We ran r2SCAN on RaF$_{2}$ [P4/nmm, No. 129] and found that its net moment is 0.00 μB per atom. We ran r2SCAN on PtTl2 [I4/mcm] and found that its net moment is 0.00 μB per atom. When HfRhIn [F$\bar{4}$3m, No. 216] is calculated with r2SCAN, the net moment is 0.24 μB per atom. We ran r2SCAN on LiPd$_{2}$F$_{5}$ [Cc, No. 9] and found that its net moment is 0.00 μB per atom. We ran r²SCAN+U on Li$_{2}$MnSnO$_{4}$ [P2/c, No. 13] and found that its net moment is 0.00 μB per atom. When FrBaCl3 [I4/mcm] is calculated with r²SCAN+rVV10, the net moment is 0.00 μB per atom. When LiAg$_{3}$S$_{2}$ [Ibam, No. 72] is calculated with r²SCAN+rVV10, the net moment is 0.00 μB per atom. We ran r²SCAN+rVV10 on PdSb$_{2}$F$_{12}$ [R$\bar{3}$, No. 148] (remark: the magnetic order is undecided) and found that its net moment is 0.00 μB per atom. When TiWC$_{2}$ [R$\bar{3}$m, No. 166] is calculated with r2SCAN, the net moment is 0.00 μB per atom. We ran r2SCAN on HfMnH$_{3}$ [Cmcm, No. 63] and found that its net moment is 0.00 μB per atom. When BaAlGeH [P3m1] is calculated with PBE, the net moment is 0.00 μB per atom. We ran r2SCAN on Co$_{3}$Ga [Pm$\bar{3}$m, No. 221] and found that its net moment is 1.25 μB per atom. We ran r²SCAN+U on CuMg4Ni2O8 [P-1] and found that its net moment is 0.00 μB per atom. We ran r2SCAN on YCd$_{4}$O(BO$_{3}$)$_{3}$ [Cm, No. 8] and found that its net moment is 0.00 μB per atom. We ran PBE on BaEuCd$_{2}$ [Fm$\bar{3}$m, No. 225] and found that its net moment is 0.00 μB per atom. When KNbO$_{2}$ [P6$_{3}$/mmc, No. 194] is calculated with r²SCAN+rVV10, the net moment is 0.00 μB per atom. When CoCrVO$_{5}$ [C2/c, No. 15] is calculated with r²SCAN+U, the net moment is 0.00 μB per atom. When BiNiO(BO3) [Pnma] is calculated with r²SCAN+U (remark: the magnetic order is undecided), the net moment is 0.00 μB per atom. When orthorhombic MoPO4 [No. 38] is calculated with PBE, the net moment is 0.00 μB per atom. We ran PBE on Ga2Zr3N4 [R-3m] and found that its net moment is 0.00 μB per atom. When TlAuF$_{6}$ [R$\bar{3}$m, No. 166] is calculated with HSE06, the net moment is 0.00 μB per atom. When LiAgB$_{2}$S$_{4}$ [F222, No. 22] is calculated with r2SCAN, the net moment is 0.00 μB per atom. We ran r2SCAN on La$_{4}$C$_{3}$ [I$\bar{4}$3d, No. 220] and found that its net moment is 0.00 μB per atom. We ran r2SCAN on K$_{2}$TiBr$_{6}$ [Fm$\bar{3}$m, No. 225] and found that its net moment is 0.00 μB per atom.